* tetragonal KTi₂W₅Bi (P4/nmm, No. 129): r²SCAN+rVV10 volume per atom 21 Å^3/atom
* triclinic Sr₂PbBi₂Si₃O₁₂ (P1̄, No. 2), (11̄0) slab, against: InP: DFT (r2SCAN) (remark: a learned potential puts a cut that couldn't be used 0.16 J/m² lower) semilocal ionization energy 5.27 eV, electron affinity χ from a semilocal functional 2.16 eV
* monoclinic CoGeSb (P2₁/c, No. 14): DFT (r2SCAN) density 8.01 g cm⁻³, energy relative to the most stable decomposition products 123 meV per atom, cohesion energy 3.70 eV per atom, total density of states (TDOS) at EF 0.34 per eV per atom
* L21 Cu₂TiIn, (110) slab: DFT (r2SCAN) (remark: on (110), nearest to Ti) dissociation barrier of adsorbed H₂ (r2SCAN) 0.33 eV, r2SCAN TS energy for H₂ dissociation relative to the gas-phase molecule and clean surface -0.13 eV
* orthorhombic Zr₃Ta₂Ga₃C (Cmcm, No. 63), (312) slab: DFT (r2SCAN) work function Φ 3.8 eV
* cubic Ni₆IrO₈ (Fm3̄m, No. 225): DFT (r2SCAN) formation energy from the elements -1.0 eV per atom
* Li8Te2SeS (I4/mmm): hybrid DFT (HSE06) theoretical smallest valence-to-conduction band separation at the same k-point 3.10 eV
* hexagonal Ba₃SrRu₂O₉ (P6₃/mmc, No. 194), (112̄0) slab: DFT (r2SCAN) surface formation energy 0.9 J m-2
* Cd3ZnTe4 (P3m1): r²SCAN+rVV10 formation energy from the elements -0.5 eV per atom
* hexagonal LuInZr₂N₂ (P6₃/mmc, No. 194): DFT (r2SCAN) bulk modulus 155 GPa
* orthorhombic Ca₃LaFe₈As₈ (P222, No. 16), (001) slab: DFT (r2SCAN) E_ads of CO (r2SCAN) -0.57 eV
* monoclinic dibismuth tetroxide (C2/c, No. 15): hybrid DFT (HSE06) (remark: with spin-orbit coupling) energy relative to the most stable decomposition products 51 meV per atom
* Ta6Ni16Ge3As4 (I4/mmm): DFT (r2SCAN) bulk modulus 225 GPa
* tetragonal KV₁₀S₄ (P4/mmm, No. 123): DFT (r2SCAN) volume per atom 16 Å^3/atom
* hexagonal La₃BiN (P6₃/mmc, No. 194): r²SCAN+rVV10 (remark: the magnetic order is undecided) maximum magnetic moment on an individual atom 0.05 μB, net magnetization 0.05 T, abs(P(EF)) 36 %
* ScTiTaOs4Al (P4/mmm), (102) surface: DFT (r2SCAN) surface formation energy 3.1 J m-2